Simulation summary

| crystal | space group | functional | result |
|---|---|---|---|
| orthorhombic BaCaMgBi2 | Cmc21, no. 36 | r2SCAN+rVV10 | average Bader charge of Ba 1.31 e; average Bader charge of Ca 1.37 e; average Bader charge of Mg 1.47 e; average Bader charge of Bi -2.07 e |
| triclinic C9H8N2O6 | P-1, no. 2 | r2SCAN+rVV10 | E_hull 308 meV atom⁻¹; cohesive energy Ec 5.00 eV per atom; mass density 1.71 g/cm^3 |
| monoclinic InIr3Te5 | P2/m, no. 10 | r2SCAN meta-GGA | EFG tensor eigenvalue Vzz for In -14.9 ×10²¹ V/m²; EFG asymmetry (In) 0.92; In quadrupolar coupling constant CQ (absolute value) 278 MHz; frequency of the uppermost In NQR line 43.0 MHz |
| cubic GdRh3C | Pm-3m, no. 221 | r2SCAN meta-GGA | E_f -0.50 eV per atom |
| orthorhombic FrAgCu2Cl4 | I222, no. 23 | r2SCAN+rVV10 | Cu–Cl nearest-neighbor distance 2.12 angstrom; Ag–Cl nearest-neighbor distance 2.60 angstrom; Fr–Cl nearest-neighbor distance 3.51 angstrom |
| orthorhombic CaPdBi | Pnma, no. 62 | r2SCAN meta-GGA | R at λ = 450 nm 41 %; R at λ = 550 nm 38 %; R at λ = 633 nm 34 %; R at λ = 650 nm 33 % |
| cubic Li4PbCu3F12 | Im-3, no. 204 | r2SCAN shifted to the HSE06 gap | refractive index n (λ → ∞) 1.58; high-frequency dielectric constant 2.49; refractive index at 589 nm 1.59; Vd 65; threshold energy for direct absorption of 1 per micrometer 5.09 eV; computed blueshift of the absorption onset from the bandgap 0.18 eV |
| Ca4Pt3Ag | Pmm2 | r2SCAN meta-GGA | Pt 5d orbital occupancy per atom 9.5; normalized first moment of the occupied Pt 5d projected density of states about EF -2.62 eV; Ag 4d orbital occupancy per atom 9.9; normalized first moment of the occupied Ag 4d projected density of states about EF -5.35 eV |